hexagonal Zr4GeC2Sb in P-6m2 / r2SCAN / lightness (L*): 75 / a*: 1 / CIE 1976 b* coordinate: 1 / metric chroma C*_ab: 2
tetragonal ScPd9Bi2 in P4/mmm / r2SCAN / shear modulus G: 49.4 GPa / Young's modulus E: 133 GPa / negative ratio of transverse to axial strain: 0.35 / ρ: 11.8 g/cm3 / bulk modulus of elasticity: 147 GPa / universal anisotropy index A^U: 0.14
MoNi2 in Cmcm / r2SCAN / cell volume per atom: 12.0 Å3/atom
orthorhombic Sc4AuCSb in Cmcm / r2SCAN / Fermi-level density of states: 0.47 per eV per atom
tetragonal Sc3Ir5Si2 in P4/mbm / r2SCAN / unscreened Drude plasma energy: 4.53 eV / lowest principal unscreened plasma frequency: 1.45 eV / ħω of the lowest plasmon: 19.22 eV / solar energy absorption of an opaque layer: 43 % / visible transmittance T_vis at a film thickness of 10 nm: 28 % / width of the hyperbolic frequency range: 0.80 eV
orthorhombic Sc2Ni2Si in Immm / r2SCAN / C44: 27.9 GPa / C55: 22.8 GPa / C66: 89.2 GPa
monoclinic CaBiAuSe3 in P21/m / r2SCAN+rVV10 / band center ε_4p − E_F of occupied Se states: -2.84 eV
Y3Cu2Ge4 in C2/m / r2SCAN / shear modulus G: 59.6 GPa / Young's modulus E: 148 GPa / negative ratio of transverse to axial strain: 0.24 / ρ: 6.42 g/cm3 / bulk modulus of elasticity: 91.3 GPa / universal anisotropy index A^U: 0.20
Pd13Si2 in P-1 / r2SCAN / C11: 231 GPa / C12: 144 GPa / C13: 132 GPa / C22: 224 GPa / C23: 155 GPa / C33: 182 GPa
Ba2Pt6SiAs in R-3m / r2SCAN / ρ × λ (worst axis): 51.3 ×10⁻¹⁶ Ω m²
LiTlBi2O6 in R3 / r2SCAN / ΔE_f: -1.13 eV per atom
YSn2Bi in P4/mmm / r2SCAN+rVV10 / calculated electronic band gap: 0.00 eV
GdFe2Ge2 in I4/mmm / r2SCAN (remark: metallic, and in good metals electrons carry most of the heat) / B/G: 1.86 / v_l: 4.86 km/s / S-wave velocity V_S: 2.72 km/s / v_m: 3.03 km/s / Debye temperature T_D: 351 K / minimum phonon thermal conductivity: 0.87 W/m-K
rhombohedral Sc3Ni8Ge in R3m / r2SCAN / cell volume per atom: 13.1 Å3/atom
monoclinic RbNaPu2Br8 in P2/m / r2SCAN+rVV10 / Pu-projected spin moment magnitude from a calculation with spin-orbit coupling: 4.61 μB
tetragonal Hf3AuIn2 in P4/mmm / r2SCAN / cell volume per atom: 20.6 Å3/atom